Computed values

[Zn(H₂PO₄)₂(H₂O)₃](aq), trigonal bipyramidal, singlet, ligand bound by 2 phosphoryl O, protonated at phosphoryl O ×4; ligand, in any protonation state: phosphate / B3LYP-D4/C-PCM with no outer waters / highest ν_harm: 3824 cm^-1
aqueous [In(NH3)(OH)(H2O)4]²⁺, octahedral, singlet / B3LYP-D4/C-PCM with no outer waters / highest ν_harm: 3804 cm^-1